DFT results

According to DFT-HSE06, a (1 1 0)-oriented surface of LaY3In2 intermetallic (No. 26) (4.7 Å film) has a DOS within ~0.2 eV of EF of 0.790 states/eV per atom.
According to optB88-vdW, the (110) surface of YIrGe (Pnma) (7.2 Å film) has a DOS within ~0.2 eV of EF of 0.601 states/eV per atom.
According to BEEF-vdW, a (11-20)-oriented surface of IrCo3Ni intermetallic (No. 160) (7.7 Å film) has a DOS within ~0.2 eV of EF of 1.244 states/eV per atom, a spin polarization near the Fermi level of -46.38 % and a largest local magnetic moment (spin contribution) of 1.880 μ_B.
At the DFT-HSE06 level, the Sm-type Li (0001) surface (22.3 Å film) shows a DOS within ~0.2 eV of EF of 0.415 states/eV per atom.
According to DFT-PBEsol, a (1 1 0)-oriented surface of SrPt2In3 intermetallic (No. 63) (13.5 Å film) has a DOS within ~0.2 eV of EF of 0.514 states/eV per atom.
At the DFT-r2SCAN level, rutile-type CrO2 shows a DOS within ~0.2 eV of EF of 0.169 states/eV per atom, a spin polarization near the Fermi level of 100 % and a largest local magnetic moment (spin contribution) of 2.266 μ_B.
According to r2SCAN+SOC, a (1 1 0)-oriented surface of TaNbW2 intermetallic (No. 123) (4.5 Å film) (remark: doubtful) has a DOS within ~0.2 eV of EF of 1.344 states/eV per atom.
At the DFT (LDA) level, a (10-10) surface slab of Sc3Pt2 intermetallic (about 12 Å thick) shows a DOS within ~0.2 eV of EF of 0.854 states/eV per atom.
At the HISS level, a (010) surface slab of Pd6AuZn2 intermetallic (about 11 Å thick ({001} on the underlying tetragonal axes), with Ni for the outermost Pd) shows a DOS within ~0.2 eV of EF of 0.268 states/eV per atom, a spin polarization near the Fermi level of -5.39 % and a largest local magnetic moment (spin contribution) of 0.998 μ_B.
According to DFT-HSE06, LaAu4 intermetallic (No. 139) has a DOS within ~0.2 eV of EF of 0.298 states/eV per atom.
According to DFT-HSE06, a (11-20) film of CoNiCu3 (about 7 Å thick, with Ru for the outermost Co) has a DOS within ~0.2 eV of EF of 0.269 states/eV per atom, a spin polarization near the Fermi level of 0.55 % and a largest local magnetic moment (spin contribution) of 2.204 μ_B.
According to DFT-r2SCAN, a (1 0 0)-oriented surface of scandium hafnium titanium antimonide ScHfTi2Sb2 (No. 107) (3.9 Å film) has a DOS within ~0.2 eV of EF of 1.560 states/eV per atom.